DFT results

HfSiO4 (space group I41/amd), La on Hf's site next to P on Si's site, charge 0, atom: P with 4 O at 1.53 to 1.55 Å, part of the defect by r²SCAN => ground-state partial charge on phosphorus from Bader analysis 3.76 e
Ta2N (space group P-31m), interstitial P, most stable site, P takes a site of N and pushes that atom out, P next to 6 Ta, host N displaced off the lattice sites by r²SCAN => Bader charge on P -1.68 e, Bader atomic volume of phosphorus 15.9 Å³
bare (10-10) face of beta-Si3N4, P atom (bonded to 3 H, and to Si of the surface) of intact adsorbed PH3, adsorbed at an areal density of 0.76/nm² by r2SCAN on r2SCAN+rVV10 geometries => initial-state Bader charge of P (no core hole) 1.36 e, Q_Bader of P (final state, incl. core-hole charge) 0.11 e, Bader electrons gained by the adsorbate upon core-hole creation (overestimates the charge transfer) 0.28
InP, Sn–vacancy defect pair (Sn_In–V_P), charge +2, atom: P with 3 In at 2.57 to 2.59 Å and 1 Sn at 2.61 Å, 2.6 Å from the defect by r²SCAN => ground-state partial charge on phosphorus from Bader analysis -0.83 e, Bader charge difference Δq of P (defective minus pristine crystal) -0.01 e
GaP, Te–vacancy defect pair (Te_P–V_P), charge +2, atom: P with 4 Ga at 2.31 to 2.39 Å, 3.8 Å from the defect by r²SCAN => ground-state partial charge on phosphorus from Bader analysis -0.78 e, Bader charge difference Δq of P (defective minus pristine crystal) 0.02 e
an extra P atom in amorphous Mo2C, relaxed from the largest voids, mean over sites by r²SCAN (remark: a learned potential made the glass) => Bader charge of P at its equilibrium site -0.90 e, volume assigned to phosphorus at rest by Bader partitioning of the charge density 14.6 Å³, magnetic moment of P at rest 0 Bohr magnetons, d_min(P–X) at rest, X = any neighbouring atom 2.28 Å
IrO2 (space group P4_2/mnm, no. 136), diffusion of interstitial P, top of the minimum-energy path for diffusion along [001], 4 O and 4 Ir in the coordination shell of P by r²SCAN => Bader charge on P 0.98 e, Bader atomic volume of phosphorus 10.7 Å³